Compound & Space group & System & Theory & Remark & Result \\
\hline
TlIO4 & I4_1/a, No. 88 & mobile electrons & HSE06 + SOC & - & thermoelectric power (TEP) at room temperature with doping of 1e+18 per cubic centimetre -570 uV/K; thermoelectric power (TEP) at room temperature with doping of 1e+19 per cubic centimetre -373 uV/K; thermoelectric power (TEP) at room temperature with doping of 1e+20 per cubic centimetre -186 uV/K; thermoelectric power (TEP) at room temperature with doping of 1e+21 per cubic centimetre -57 uV/K \\
Zn2Cr2O7 & C2/c & - & r2SCAN+U & - & mean phonon frequency ⟨ω⟩ for Zn atoms 170 cm-1; mean phonon frequency ⟨ω⟩ for Cr atoms 382 cm-1; mean phonon frequency ⟨ω⟩ for O atoms 408 cm-1 \\
BiIn3S6 & P2_1/m, No. 11 & - & r2SCAN+rVV10 and r2SCAN & - & wavenumber of the most intense infrared band 99 cm-1; integrated intensity of the strongest infrared absorption band 1555 km/mol; total infrared intensity 5571 km/mol; highest polar LO phonon frequency 353 cm-1 \\
NiCrF6 & R-3, No. 148 & - & r2SCAN+U & - & highest phonon frequency ω_max 706 cm-1; highest zone-centre LO frequency 706 cm-1; phonon band centre 318 cm-1; Debye temperature from the first moment of the phonon density of states 610 K; largest phonon DOS gap 19 cm-1; zero-point energy (ZPE) 59.1 meV/atom \\
CaMg2S3 & P-3m1, No. 164 & for T = 300 K & r2SCAN meta-GGA & - & heat-carrier mean free path (median) 13 nm; median group velocity vg of the heat carriers 3.3 km s⁻¹; median lifetime of heat-carrying phonons 4.2 ps \\
SrBiO3 & R3, No. 146 & for T = 300 K & r2SCAN meta-GGA & - & cutoff frequency for 50% of the phonon heat transport in 100 nm grains 49 cm-1; cutoff frequency for 90% of the phonon heat transport in 100 nm grains 136 cm-1 \\
ZnBeSe2 & Pmn2_1, No. 31 & for T = 600 K & r2SCAN meta-GGA & - & lattice thermal conductivity 7.9 W/mK; monoisotopic lattice thermal conductivity 8.2 W/mK; phonon thermal conductivity κph in grains of size 100 nm 4.7 W/mK; lattice thermal diffusivity αL 3.9 mm²/s; volumetric heat capacity at constant volume 2.02 MJ/(m³ K); anharmonic linewidth/frequency (heat-capacity-weighted, %) 1.8 \\
Ca2ZnMoO6 & P2_1/c, No. 14 & - & r2SCAN meta-GGA & - & total (electronic + ionic) dielectric constant 33.3 \\
YSbSe3 & P2_1/m, No. 11 & for T = 300 K & r2SCAN+rVV10 & - & intragrain lattice thermal conductivity along a for a grain size of 100 nm 1.9 W/mK; intragrain lattice thermal conductivity along b for a grain size of 100 nm 3.9 W/mK; κL along c in a single 100 nm grain 0.42 W/mK \\
Rb2PbTh2Te6 & C2/m & - & r2SCAN+rVV10 & - & mean phonon frequency ⟨ω⟩ for Rb atoms 70 cm-1; mean phonon frequency ⟨ω⟩ for Pb atoms 55 cm-1; mean phonon frequency ⟨ω⟩ for Th atoms 89 cm-1; mean phonon frequency ⟨ω⟩ for Te atoms 91 cm-1 \\
AgNbO3 & Pm-3m, No. 221 & - & r2SCAN meta-GGA & has imaginary modes & high-frequency dielectric constant 6.75; index of refraction (n) 2.60; birefringence Δn 0.000; electronic zero-frequency reflectivity R(0) 0.197; electronic part of the polarisability (αel) 9.75 Å³ per formula unit; highest polar LO phonon frequency 800 cm-1 \\
Ca3MgSn2 & Ibam, No. 72 & for T = 300 K & r2SCAN meta-GGA & - & cutoff frequency for 50% of the phonon heat transport in 100 nm grains 53 cm-1; cutoff frequency for 90% of the phonon heat transport in 100 nm grains 196 cm-1 \\